At the DFT-r2SCAN level, ScKRbSbTe₄ [#10] shows an E_form of -1.05 eV per atom. At the MACE-MPA-0 (machine-learned potential) level, InZn₂NaS₄ [#8] shows an E_form of -0.77 eV per atom. At the DFT-PBEsol level, Ag₂AuPt [#166] shows an E_form of -0.04 eV per atom. According to SG4, Bi₄InAlSe₈ [#10] has an E_form of -0.37 eV per atom. At the GAM level, SnPbSSe [#8] (remark: doubtful: it includes the strain energy of another functional's geometry) shows an E_form of -0.34 eV per atom. According to N12, MoWO6 [P1] (remark: doubtful) has an E_form of -2.00 eV per atom. According to rVV10, AuAl [Pnma] has an E_form of -0.36 eV per atom. Measurements on AuAl (phase not stated) find a formation enthalpy of -77.4 kJ/mol (assumed ordered). According to DFT-r2SCAN, HfTiAuCu [P4mm] has an E_form of -0.34 eV per atom. At the PET-OMat-S (machine-learned potential) level, PtLaSiGe [#38] shows an E_form of -0.99 eV per atom. According to WC, Ga₂AlFe₉ [#164] (remark: doubtful: it includes the strain energy of another functional's geometry) has an E_form of -0.15 eV per atom. At the MACE-MPA-0 (machine-learned potential) level, CuCo₅Ti₂ [#139] shows an E_form of -0.24 eV per atom. According to DFT (LDA), a sheet of Pd5BiSe2 [I4/mmm] (1 layer) (remark: doubtful: it includes the strain energy of another functional's geometry) has an E_form of -0.12 eV per atom. According to DFT-r2SCAN, Pd6Te5S [R32] has an E_form of -0.32 eV per atom. According to DFT (LDA), SbAlTe₃ [#11] (remark: doubtful: it includes the strain energy of another functional's geometry) has an E_form of -0.11 eV per atom. According to DFT-HSE06, SnPd₂Ca [#59] (remark: doubtful: it includes the strain energy of another functional's geometry) has an E_form of -0.88 eV per atom. At the optPBE-vdW level, BeCdSn2As4 [I-4] (remark: doubtful: it includes the strain energy of another functional's geometry) shows an E_form of -0.12 eV per atom. At the optB88-vdW level, SnZrS₄ [#74] shows an E_form of -1.16 eV per atom. At the DFT (LDA) level, IrAsTe [#14] (remark: doubtful: it includes the strain energy of another functional's geometry) shows an E_form of -0.43 eV per atom. At the DFT-PBEsol level, Zn₄Cd₂S₂TeSe₃ [#5] shows an E_form of -0.47 eV per atom. According to mBEEF, Fe₃HoBC [#194] (remark: doubtful: it includes the strain energy of another functional's geometry) has an E_form of -0.02 eV per atom. At the DFT-HSE06 level, TaAgRb₂S₄ [#70] shows an E_form of -1.17 eV per atom. At the DFT-PBEsol level, Cd₄Pt [#87] shows an E_form of -0.16 eV per atom. At the DFT-r2SCAN level, Hg₃Pb₃SeTeS₄ [#8] shows an E_form of -0.31 eV per atom. At the PET-MAD-S 1.6 (machine-learned potential) level, LaYAg2 [Fm-3m] shows an E_form of -0.29 eV per atom.